| compound | case | theory | remark | result |
|---|---|---|---|---|
| gas-phase dissociative electron attachment e⁻ + styrene → Ph + C2H3⁻ | - | r²SCAN-D4//ωB97X-D3(BJ) | not checked against measurements | thermochemical threshold energy at 0 K 4.13 eV |
| amorphous InGaZnO_x (In/Ga/Zn molar ratio 1/3/6) | Ga atom (with a share of the trapped electrons; neighbours O at 1.83, 1.86 and 2.04 Å; nearest metal Ga at 2.41 Å; 1.7 Å from the defect) at an O vacancy holding one H (charge -1; as H on metal; the missing O was bonded to 1 In, 2 Ga and 1 Zn; nearest metals Ga at 1.7 Å, Ga at 1.7 Å, Zn at 1.9 Å, In at 2.6 Å and Ga at 3.2 Å) | DFT-r2SCAN | such values missed their lab check; a learned potential made the glass; metals trap two of the electrons, and in HSE06 such forms are almost never as stable as charge +1 | quadrupole coupling C_Q of ⁷¹Ga 30.1 MHz; field-gradient asymmetry η 0.55 |